Formula, System, Method, Remark, ΔE_rxn (separated reactants → separated products) [eV]
"HfO₂(1̄11) (monoclinic, hydroxylated, terminal OH 2.3/nm², bridging OH 2.3/nm²)", "reaction O-H* + Hf(NMe2)4 → O-Hf(NMe2)3* + HNMe2 (Hf(NMe2)4 = tetrakis(dimethylamido)hafnium) at a full inhibitor layer of aniline (bound by aniline + OH* → C6H6N* + H2O; 4.6 per nm²), less one molecule per cell,, 1.31 nm² surface unit cell", optB88-vdW//r2SCAN+rVV10, not checked against measurements, 1.28